Computed values

BaSrZr2O6 in Amm2, +1.5% biaxial strain in the (100) plane | HSE06@PBE | calculated direct gap E_g,dir 5.551 eV
Ti2Ni2AlP in R3m | LDA | electron band mass 0.78 m0
LaMnSi in P4/nmm, spins alternating (001) planes | PBEsol | average volume per atom 19.8 Å³/atom
Cd3B2Sn3C2 in P-6m2, +1.6% biaxial strain in the (0001) plane, other dimensions held | PBE | average in-plane stress (σ_xx + σ_yy)/2 (tensile > 0) 3.066 GPa
SrCd2Ag in P4/mmm | r²SCAN+D3(BJ) (remark: doubtful) | D(E) averaged from about 0.2 eV below to about 0.2 eV above E_F 0.438 states/eV per atom
WGeSi in Cm, -4.5% uniaxial strain along [010] | SevenNet-l3i5 (machine-learned potential) | average volume per atom 14.4 Å³/atom
PrCo6Cu3In2 in P63/mmc | PBE | cell parameter a 4.992 Å | lattice constant c 16.19 Å
Cd4Hg2SSe5 in P3m1 | PET-OMAD-S (machine-learned potential) | incompressibility 52 GPa